First-principles data

| crystal | symmetry | case | functional | result | measured |
|---|---|---|---|---|---|
| Hf4SnS4Se6 | P3m1 | +1% uniaxial strain along [1-100] | SCAN+rVV10 | calculated electronic band gap 0.60 eV | - |
| InScSe₂ | #164 | - | PET-MAD-S 1.6 (machine-learned potential) | K0 38 GPa | - |
| VTi₂SSe₅ | #156 | - | OFR2 | total magnetic moment per atom 0.12 μB/atom | - |
| PbZn₄Te₅ | #166 | - | DFT-r2SCAN | ΔEf -0.27 eV/atom | - |
| InTaO4 | Cmcm | -0.8% biaxial strain in the (001) plane | DFT-r2SCAN | harmonic average of the effective mass of holes over crystal directions 1.458 m₀; E_strained − E_unstrained 1.003 meV atom⁻¹; mean in-plane stress σ∥ (positive = tensile) -1.357 GPa | - |
| AlAsO₄ | #20 | - | HSEsol | calculated smallest direct gap 6.129 eV | - |
| CsBe4As3 | P4/mmm | -1.5% uniaxial strain along [001] | DFT-PBEsol | calculated electronic band gap 0.46 eV | - |
| Ru₂ScKO₆ | #123 | 12 GPa | r2SCAN+rVV10 | D(E) averaged from about 0.2 eV below to about 0.2 eV above EF 0.498 states/eV per atom | - |
| NiCsF₃ | #221 | - | LAK | total magnetic moment per atom 0.00 μB/atom | NiCsF3 (phase not stated): saturation moment per atom 0.12 μB (4.2 K, not the form ordering near 2.7 K) |
| ordered AlP₀.₄As₀.₆ | #119 | 1 GPa | HLE17 | median photon energy of the optical transitions 5.361 eV | - |
| In2Al3AsSb4 | Cm | - | PBEsol+D3(BJ) | harmonic average of the effective mass of holes over crystal directions 0.102 m₀ | - |
| TiMgO₃ perovskite | #62 | - | DFT-r2SCAN | conduction-band effective mass 0.99 m₀ | - |